1. tetragonal MgBeSi2P4 (space group I-4, no. 82), temperature: 600, carriers: electrons, doping: 19: r2SCAN's bands with HSE06's correction to the gap (with spin-orbit coupling) calculated E_gap with SO coupling 1.96 eV
2. orthorhombic LiBiSiO4 (space group Pnma, no. 62), gap: HSE06, wavelength: 589, thickness: 500: HSE06 (with r2SCAN's spin-orbit coupling added) calculated E_gap with SO coupling 4.05 eV, calculated Eg^dir − Eg (with SOC) 0.20 eV